At the PBEsol on HSE06 geometries level, the mean line of the regular Zr atoms inside the monoclinic ZrO2 in a stack of m-ZrO2(001) on a-SiO2 (remark: one small model of the interface) shows a standard deviation over atoms of the initial-state Zr 3d shift of 0.08 eV.
According to DFT (LDA), rutile TiO2 with 1 Y for Ti and 1 Sb for Ti in 8 formula units (lowest arrangement found, stress-free, space group C2, the ideal rutile cell's axes a ≤ b, single domain at 0 K and fixed strain) (remark: the same calculation in r2SCAN+rVV10 missed its lab check; functionals disagree on whether it's polar; the cell is polar, so this may be a frozen ferroelectric's response; undoped rutile TiO2 comes out much too soft) has a mean static permittivity of 75.3, a static permittivity along a of 44.7, a static permittivity along b of 44.7 and a static permittivity along c of 137.
According to BEEF-vdW on rescaled rev-vdW-DF2 geometries, As substituting for one Al atom in the top layer of Al/Sc-terminated Al3Sc(111) (remark: the same calculation in rev-vdW-DF2 missed its lab check on pure metals; run without spin, though it may be magnetic) has a substitution energy (As taken from gaseous AsH3 minus 3/2 H2, Al returned to solid Al) of -1.61 eV and a segregation energy (from the like site 4.9 Å deep, negative if this site is favored) of -0.99 eV.
At the DD-RSH-CAM level, W substituting for Sc in monoclinic ordered Sc0.125Al0.875N (Cm, No. 8) (an ordered alloy) shows an emission width at 300 K (electron capture at charge +2) of 0.67 eV.
According to CCSD(T)//ωB97X-D3(BJ), the gas-phase dissociative ionization e⁻ + SiMe2(NCO) → SiMe2 + NCO⁺ + 2 e⁻ (remark: not checked against measurements) has a thermochemical threshold energy at 0 K of 15.73 eV.
At the r2SCAN+rVV10//rev-vdW-DF2 level, the decomposition of chemisorbed or physisorbed CH4 to surface-bound CH3 and H on Co/Si-terminated CoSi(100) (remark: the same calculation in rev-vdW-DF2 missed its lab check; the slab's lower magnetic state isn't used) shows an activation barrier from the adsorbed reactant of 0.67 eV and an energy of the transition state relative to the gas-phase reactant of 0.38 eV.
According to LAK with a full core hole on r2SCAN geometries, an O atom (of a hydroxyl; neighbours Zn at 1.94 Å (which has 4 O), In at 2.15 Å (5 O), In at 2.30 Å (5 O); H at 1.016 Å; 1.02 Å from the defect) at interstitial H (charge +1; as a hydroxyl; nearest metals In at 2.5 Å, Ga at 2.5 Å, Zn at 2.5 Å, In at 2.5 Å and In at 3.0 Å) in amorphous-phase InGaZnO4 (1 eV broadening, energy scale calibrated to ZnO's measured peak) (remark: such values missed their lab check; a learned potential made the glass) has an onset of the O K-edge absorption (where the cross-section reaches 0.25 Mb) of 533.45 eV, a centroid of the O K-edge absorption (over 528 to 548 eV) of 539.66 eV, a peak energy of the O K-edge absorption (1st of 2 peaks) of 536.5 eV and a peak energy of the O K-edge absorption (2nd of 2 peaks) of 540.0 eV.
According to r2SCAN+rVV10, C2H6 on α-quartz SiO2(0001) with 9.7 geminal silanols per nm² (coverage 0.70 per nm², intact) (remark: this method missed its lab check) has an adsorption energy (negative if bound) of -0.23 eV.
According to r2SCAN+rVV10//rev-vdW-DF2, CH3NC(CH3)NCH on the (10-11) surface of ruthenium (remark: the same calculation in rev-vdW-DF2 missed its lab check) has a formation energy (against CH4(g), NH3(g) and H2(g)) of 2.93 eV.
According to PBEsol ΔSCF on HSE06 geometries, an O atom (bonded to 1 C at 1.37 Å and 1 Si at 1.66 Å with an angle of 114°; bonded to the added C; 2.8 Å into the amorphous SiO2 from the interface) at interstitial C (charge +2; 3.9 Å into the amorphous SiO2 from the interface) in a stack of 4H-SiC(11-20) with an overlayer of SiO2 (remark: atoms' shifts narrowly missed their lab check; one small model of the interface; includes a wider rearrangement of the stack; not converged with the cell's size) has a core-level O 1s binding-energy shift (relative to the same atom without the defect) of 0.72 eV, an initial-state part of the O 1s shift (relative to the same atom without the defect) of 1.06 eV and a final-state (screening) part of the O 1s shift (relative to the same atom without the defect) of -0.34 eV.
According to B2GP-PLYP-D3(BJ)//ωB97X-D3(BJ), the gas-phase electron-impact dissociative ionization SnH + e⁻ → H⁺ + Sn + 2e⁻ (remark: not checked against measurements; an atom's spin-orbit lowering may be too small) has a thermochemical threshold energy at 0 K of 16.03 eV.
According to RPBE + Boltzmann transport with electron-phonon scattering, C11b Ti2Pd (remark: the same calculation in r2SCAN missed its lab check on Hall coefficients for a constant mean free path) has an ordinary weak-field Hall coefficient at 295 K (negative if electron-like) (field along a) of 1.14 ×10⁻¹⁰ m³/C, an ordinary weak-field Hall coefficient at 295 K (negative if electron-like) (field along c) of -1.48 ×10⁻¹⁰ m³/C, an ordinary weak-field Hall coefficient at 295 K (negative if electron-like) (averaged over directions) of 0.267 ×10⁻¹⁰ m³/C and a phonon-limited Hall mobility at 295 K (from the means over directions) of 1.6 cm²/(V s).
At the DFT-PBEsol level, GdAlO3 crystallized in a perovskite lattice (stress-free, space group Pnma, pseudocubic axes a ≤ b ≤ c) (remark: the same calculation in PBEsol on the r2SCAN+rVV10 structure missed its lab check) shows an optical permittivity along a of 4.20, an optical permittivity along b of 4.33 and an optical permittivity along c of 4.33.
At the HSE06 on r2SCAN+rVV10 geometries level, Hf-substituted Ruddlesden-Popper Sr3Ti2O7 (2 Hf on Ti sites per 2 f.u.) (lowest arrangement found, stress-free, space group Cc) (remark: not checked against measurements) shows a calculated band gap of 3.73 eV.
At the rev-vdW-DF2 level, CH3C(N)NCO(ads) → CH3CN(ads) + NCO(ads) on Cu(111) shows a C-N distance in the transition state (breaking bond) of 1.93 Å, a magnitude of the transition state's imaginary frequency (rigid slab) of 256 cm-1, a net Bader charge on the adsorbate in the transition state of -0.66 e and a zero-point correction to the forward barrier of -0.07 eV.
According to r2SCAN+rVV10, O2 on clean Ir(111) (coverage 0.98 per nm², intact) has a shortest bond from adsorbate O to surface Ir of 1.96 Å and a largest change in O-O bond length on adsorption of 0.184 Å.
According to PBE0-D3(BJ)//ωB97X-D3(BJ), the gas-phase dissociative ionization e⁻ + CoCl2(NCMe) → CoCl(NCMe) + Cl⁺ + 2 e⁻ (NCMe: acetonitrile) (remark: not checked against measurements) has a thermochemical threshold energy at 0 K of 16.50 eV.
According to DFT (LDA), polar orthorhombic (Pca21) Hf0.5Zr0.5O2 (stress-free, one quasi-random Hf16Zr16O64 cell) has a mean static permittivity (at fixed strain) of 22.7, a static permittivity along the long axis a (at fixed strain) of 20.1, a static permittivity along b (at fixed strain) of 25.1 and a static permittivity along the polar axis c (at fixed strain) of 23.0.
According to DFT-r2SCAN, an O atom (bonded to 1 In, 1 Ga and 1 Zn; to 1 In, 1 Ga and 2 Zn without the defect; 3.25 Å from the defect) at interstitial H (charge -1; as a hydroxyl; nearest metals Ga at 2.4 Å, Zn at 2.6 Å, In at 2.8 Å, In at 2.9 Å and Ga at 3.2 Å) in non-crystalline In–Ga–Zn oxide with [In]:[Ga]:[Zn] = 1:4:1 (remark: not checked against measurements; a learned potential made the glass; metals trap two of the electrons, and in HSE06 such forms are almost never as stable as charge +1; without the cell's charged background, about 0.2 eV higher per unit of positive charge; with the core hole its sign may differ) has an initial-state O 1s binding-energy shift (relative to its element's mean in the defect-free film) of -0.29 eV and an initial-state O 1s binding-energy shift (relative to the same atom without the defect) of -0.15 eV.
According to optB88-vdW//r2SCAN+rVV10, the reaction Si-H* + MoCl5 → Si-Cl* + MoHCl4 on Si(100) (2×1) reconstructed surface with every dimer atom capped by one H (1.18 nm² cell) (remark: not checked against measurements) has a reaction energy (from the separated reactants to the adsorbed products) of -0.65 eV, a reaction energy (from the separated reactants to the separated products) of -0.14 eV and a desorption energy of the gaseous product of 0.51 eV.
According to ωB97M-V/SMD//B3LYP-D4, the aqueous cleavage of the Si-O bond of Si(CH3)2(OSi(CH3)3)-OSi(CH3)3 by OH⁻ (3 further explicit waters, etchant at 1 mol/L, associative path) (remark: this method missed its lab check; in ωB97M-V/SMD it lies below a neighboring minimum, so is no barrier from that side) has a Gibbs energy of the first transition state relative to the separated reactants (Si-O forms, 25 °C) of 79.5 kJ/mol.
At the DFT-HSE06 level, Ru on Zn's site in wurtzite ZnO (P63mc) (charge +1, spin 5/2, about C3v symmetry, nucleus: Zn with 4 O at 1.95 to 2.02 Å, 3.29 Å from the atom with the most spin, mean of 3 alike) shows a quadrupole coupling eQVzz/h of ⁶⁷Zn of 11.2 MHz, a field-gradient asymmetry η of 0.11, a net spin on the atom (in its Voronoi cell) of 0.006 electrons, a net p spin on the atom (in its PAW sphere) of 0.001 electrons and a net d spin on the atom (in its PAW sphere) of 0.004 electrons.
At the ωB97M-V//r2SCAN+rVV10 level, AlMe3 adsorbed on aminated monoclinic HfO2(001), with 3.8 bridging NH2 and 3.8 bridging OH per nm² (coverage 0.95 per nm², intact) (remark: not checked against measurements; the surface is metastable, as it has a lower form) shows an adsorption energy (against half a free Al2Me6 molecule) of -1.18 eV.
According to DFT-HSE06, the C–O complex (C_{Al}–O_{i}) in alpha-aluminium oxide (R-3c, No. 167) (charge +2, spin 1/2, about C1 symmetry, nucleus: Al with 6 O at 1.82 to 2.00 Å, 1.92 Å from the atom with the most spin) (remark: the isotropic part lacks core polarization) has a principal ²⁷Al hyperfine value (smallest in size) of -16.5 MHz, a principal ²⁷Al hyperfine value (middle in size) of -19.4 MHz and a principal ²⁷Al hyperfine value (largest in size) of -19.6 MHz.
At the DFT-r2SCAN level, wurtzite AlN doped with 4.17% La on the cation sites (stress-free, one quasi-random Al46La2N48 cell, single domain) (remark: the same calculation in r2SCAN+rVV10 missed its lab check) shows a piezoelectric constant d33 of 5.5 pm/V, a piezoelectric constant d31 of -2.3 pm/V, a piezoelectric constant d15 of -3.7 pm/V and a piezoelectric constant d33,f of a clamped film (along c) of 4.19 pm/V.
According to rev-vdW-DF2//r2SCAN+rVV10, the reaction Sc(Me2amd)* + 2 F* → Sc vacancy + ScF2(Me2amd)(g) (Me2amd = N,N'-dimethylacetamidinate) at a top Sc atom (originally bonded to 5 F) on 5-coordinated surface site of ScF3 (100) (1.62 nm² cell) (remark: not checked against measurements; the vacancy's form may be peculiar to r2SCAN+rVV10) has a desorption energy of the etch product of 5.06 eV.
According to LAK on r2SCAN geometries, an O atom (bonded to 2 Ga and 1 Zn; 2.66 Å from the defect) at an O vacancy holding two H (charge +2; as one H on metal and a hydroxyl; the missing O was bonded to 2 Ga and 2 Zn; nearest metals Ga at 1.8 Å, Zn at 2.6 Å, Zn at 2.9 Å, Ga at 3.0 Å and Zn at 3.1 Å) in amorphous GaZnO_x (Ga/Zn = 1/1) (remark: such values missed their lab check; a learned potential made the glass) has a quadrupole coupling C_Q of ¹⁷O of 5.78 MHz.
According to DFT (LDA), Ba-substituted Ruddlesden-Popper Sr3Ti2O7 (4 Ba on Sr sites per 2 f.u.) (lowest arrangement found, stress-free, space group I4/mmm, the ideal Ruddlesden-Popper cell's axes a ≤ b, single domain at 0 K and fixed strain) (remark: the same calculation in r2SCAN+rVV10 missed its lab check; a very soft mode makes the permittivity uncertain along one axis; functionals disagree over twofold along one direction; functionals disagree on whether it's polar) has a mean static permittivity of 730, a static permittivity along a of 1080, a static permittivity along b of 1080 and a static permittivity along c of 27.2.
According to CCSD(T)//ωB97X-D3(BJ), the reaction Ge(SiH3)(g) + e⁻ → Ge⁻(g) + SiH3(g) (remark: not checked against measurements) has a thermochemical threshold energy at 0 K of 1.03 eV.
According to PBE0-D3(BJ)//ωB97X-D3(BJ), the gas-phase dissociative electron attachment e⁻ + InCl2(NEt2) → InCl(NEt2) + Cl⁻ (remark: not checked against measurements) has a thermochemical threshold energy at 0 K of 0.06 eV.
According to DD-PBE0 on HSE06 geometries, Ge substituting for Zr in monoclinic zirconium oxide (charge -1, spin 1/2, about C1 symmetry) (remark: this charge is never the stable one) has a net spin on all the Ge atoms of 0.48 electrons, a net spin on all the O atoms of 0.47 electrons and a net spin on all the Zr atoms of 0.05 electrons.
According to harmonic transition-state theory on RPBE//rev-vdW-DF2, the reaction BHF2* → BF2* + H* on W(110) has a log10 of the forward rate constant in s⁻¹ (200 °C) of 12.5, a log10 of the forward rate constant in s⁻¹ (300 °C) of 12.8, a log10 of the forward rate constant in s⁻¹ (400 °C) of 12.9, a log10 of the backward rate constant in s⁻¹ (300 °C, per site at unit coverages) of 10.7 and a log10 of the reaction probability per collision from the gas (300 °C) of -0.1.